DFT results

compound & symmetry & case & functional & remark & result \\
\hline
Ti3AlH3 & Pm-3n, no. 223 & - & r²SCAN & - & ρ_calc 3.88 g/cm^3; decomposition energy ΔE_d (compound minus competing phases) 37 meV per atom; E_coh 3.98 eV/atom; DOS(E_F) 0.54 per eV per atom \\
RbAuS3 & C2/c, no. 15 & - & r2SCANh & - & formation energy per atom -0.56 eV/atom \\
Ta8Mn (310) surface & I4/mmm, no. 139 & spin-restricted & r²SCAN & - & E_surf 2.80 J/m^2 \\
SO3 & P2_1/c, no. 14 & - & r2SCAN+rVV10 & - & κ_lat along the a axis at 300 K from the phonon Boltzmann equation in r2SCAN 0.96 W/(m K); r2SCAN lattice thermal conductivity κ_L in the b direction at 300 K from the phonon Boltzmann equation 5.22 W/(m K); c-axis κ_lat at 300 K from first-principles Boltzmann transport (r²SCAN) 0.93 W/(m K); phonon MFP at 50% of cumulative κ_L at 300 K from the Boltzmann transport equation with r2SCAN 4.5 nm; average lattice thermal conductivity κ_L at 300 K without isotope scattering (Boltzmann transport equation, r2SCAN) 2.39 W/(m K); proportion of heat-carrying phonon scattering due to four-phonon interactions in an r2SCAN BTE calculation at 300 K 27.7 % \\
In8Se & I4/mmm, no. 139 & - & r²SCAN & - & mean atomic volume 26.5 A^3/atom \\
ordered CdSe0.2S0.8 & R3m, no. 160 & - & r2SCAN+rVV10 & - & magnetization M 0.00 μB/atom \\
Ni6O7 & P-1, no. 2 & - & r²SCAN & - & mean atomic volume 9.4 A^3/atom \\
Sr2Sn3O8 & P63mc & - & r²SCAN & - & magnetization M 0.00 μB/atom \\
RhZn4 & I4/m & (231) surface & r²SCAN & - & E_surf 1.23 J/m^2 \\
Cr8Ru & R-3, no. 148 & - & r²SCAN & - & K_0 128 GPa \\
CoTi2S4 & C2/m, no. 12 & - & r²SCAN & - & K_0 83 GPa \\
HgSc2O4 & Fd-3m, no. 227 & - & r2SCANh & - & optical permittivity ε_opt 4.55; lowest optical phonon frequency ω_opt(Γ) 81 cm-1; highest phonon frequency at Γ with the non-analytical term correction 646 cm-1 \\
ordered In0.75Ga0.25P & P-43m, no. 215 & - & Meep, on r2SCAN with the gap of HSE06 & - & extinction ratio of the wire grid at 193 nm 23.3 dB; WGP transmission T (λ = 193 nm) 37 % \\
PbHgSe & Cmme & wavelength: 633, thickness: 10 & r²SCAN & - & a* minus b* in the CIE L*a*b* colour space 6.4 \\
YSc2O4 & Pm, no. 6 & - & r²SCAN & - & mean atomic volume 11.6 A^3/atom \\
TiV3 & P4/nmm & - & r²SCAN & - & formation energy per atom 0.01 eV/atom \\
NiAs-type MgTe & P63/mmc & (10-12) surface & r²SCAN & - & E_surf 0.42 J/m^2 \\
quadruple perovskite AgCu3V4O12 & - & - & r2SCAN+U & - & formation energy per atom -1.75 eV/atom \\
Mn2AgZn9 & P4/mmm, no. 123 & - & r²SCAN & - & shear elastic modulus 45 GPa; Young's modulus 118 GPa \\
MgCN2 & R-3m, no. 166 & - & G0W0@r2SCAN, with spin-orbit coupling where it matters, averaged at 300 K, over all directions & - & ⟨m_e*⟩ (G₀W₀) 0.731 m_0 \\
Gd2Zr2O7 & Fd-3m, no. 227 & gap: HSE06, wavelength: 589, thickness: 500 & r2SCAN with independent particles and HSE06's gap & - & absorption coefficient at 589 nm 0.00 per μm; theoretical maximum solar cell efficiency for a film 500 nm thick 0.0 %; IPA optical dielectric constant 4.19; ν_d 39.0 \\
NaCaP & F-43m & - & r2SCAN0 & without LO-TO splitting & ω_max(Γ) 240 cm-1 \\
Ba11Cd8Bi14 (100) surface & C2/m, no. 12 & - & r²SCAN & - & E_surf 0.37 J/m^2 \\
CaZnSeS & P3m1 & (11-20) surface & r²SCAN & - & E_surf 0.31 J/m^2 \\
Mg3TeSe2 & Cmc21 & temperature: 300, mass of: Te, mass: 79.0 & Boltzmann equation in r2SCAN, with Te's mass set to 79 & - & r2SCAN Boltzmann-transport lattice thermal conductivity κ_lat at 300 K, averaged over x, y and z, with the mass of one element artificially changed 14.67 W/(m K); phonon thermal conductivity κ_ph in the highest-κ direction at 300 K, from the Boltzmann equation with r2SCAN and a modified mass for one element 15.96 W/(m K); lattice thermal conductivity along the least conductive direction at 300 K (BTE, r2SCAN, one element's atomic mass modified) 13.46 W/(m K); lattice thermal conductivity anisotropy κ_max/κ_min at 300 K with one element's mass changed (BTE, r2SCAN) 1.19; direction-averaged κ_L at 300 K without isotope scattering (r2SCAN phonon BTE, modified atomic mass for one element) 15.54 W/(m K); average frequency-normalised phonon broadening at 300 K from Boltzmann transport in r2SCAN with a modified mass for one element 0.80 % \\
BaMo2O4(PO4)2 & P2_1/c, no. 14 & temperature: 300 & HSE & - & BTE-predicted c-direction phonon thermal conductivity κ_ph at 300 K in HSE06 1.61 W/(m K) \\
CrB-type LaGa & Cmcm & - & GGA-PBEsol & - & formation energy per atom -0.59 eV/atom \\
Sr5Ni2Sb & I4/mcm, no. 140 & - & r²SCAN & the magnetic order is undecided & magnetization M 0.03 μB/atom \\
AgCuHgSnS4 & I-4 & - & HSE & - & mean atomic volume 23.1 A^3/atom \\
SnWO4 & Pnna & - & a fit to the RPA's screening (on r2SCAN's bands) & - & reciprocal screening length 1.32 Å⁻¹ \\
ZrNb2C2 & R-3m, no. 166 & spin-orbit: if heavy & r²SCAN & - & ρ_ph(300 K) along the best-conducting direction (r2SCAN, SOC-corrected where applicable) 16.98 μΩ cm; r2SCAN electrical resistivity anisotropy ratio (max/min, including any SOC correction) 1.24; r2SCAN Ziman electron-phonon resistivity at 77 K, SOC-corrected where applicable 1.54 μΩ cm; r2SCAN phonon-limited temperature coefficient of resistivity α at 300 K with any correction for spin-orbit coupling 0.459 % per K; Drude relaxation time at 300 K (r2SCAN, with any spin-orbit correction) 20.2 fs; ħω_p (r2SCAN, incl. any SOC correction) 3.65 eV \\
lanarkite-type Pb2MoO5 & - & - & r²SCAN & - & K_0 35 GPa \\